DFT results

Cu2GeMnS4 (I-42m) was studied in r2SCAN, where its average volume per atom equals 19.0 Å³ per atom. Within r2SCAN, HoLiO2 (P21/c) is found to have a Li–O nearest-neighbor distance of 1.89 Å and a Ho–O nearest-neighbor distance of 2.19 Å.